- La2AuZnGe2 [Pmm2]: r2SCAN meta-GGA lanthanum 5d occupation number per atom 2.1, lanthanum 5d band centre (filled states only, Fermi level at zero) -2.28 eV, lanthanum 4f occupation number per atom 0.2, lanthanum 4f band centre (filled states only, Fermi level at zero) -1.80 eV, gold 5d occupation number per atom 9.5, gold 5d band centre (filled states only, Fermi level at zero) -5.25 eV
- Hf2Zr3In [Pmc21]: r2SCAN meta-GGA hafnium 5d occupation number per atom 2.9, hafnium 5d band centre (filled states only, Fermi level at zero) -1.65 eV, zirconium 4d occupation number per atom 3.1, zirconium 4d band centre (filled states only, Fermi level at zero) -1.57 eV, indium 5s occupation number per atom 1.1, indium 5s band centre (filled states only, Fermi level at zero) -6.15 eV
- TiCl3 [C2/c]: r²SCAN+U+rVV10 titanium 3d occupation number per atom 2.4, titanium 3d band centre (filled states only, valence band top at zero) -2.58 eV, chlorine 3p occupation number per atom 5.4, chlorine 3p band centre (filled states only, valence band top at zero) -3.26 eV
- Ta3Zn4 [I4/mmm]: r2SCAN meta-GGA tantalum 5d occupation number per atom 4.4, tantalum 5d band centre (filled states only, Fermi level at zero) -2.20 eV, zinc 3d occupation number per atom 9.9, zinc 3d band centre (filled states only, Fermi level at zero) -7.83 eV